{"formula": "activated complex for phosphorus diffusion into the (111) face of NiSi terminated by nickel and silicon", "case": "axes b < a < c, 1.3 P atoms/nm², between its most stable site up to 2.15 Å deep and that 2.15 to 4.3 Å deep", "xc": "rev-vdW-DF2", "remark": "the saddle leads to a state with a displaced host atom", "perpendicular height of phosphorus measured from the outermost atoms of the clean surface [Å]": -3.87, "nearest-neighbor P–Ni distance [Å]": 2.21}